AM05 run on YZrCo6B4 [P6/mmm] (remark: doubtful: it includes the strain energy of another functional's geometry) finished: energy relative to the composition-weighted average of YCo3B2 and ZrCo3B2 in their P6/mmm forms = 6.781 meV/atom